Simulation summary

## orthorhombic VWAuPt (space group Pmmm), lattice fixed to that of VWRhPt
HSE12s results
density of states within about 0.2 eV of the Fermi level: 0.712 states/eV per atom
mean Fermi velocity: 3.914 10⁵ m/s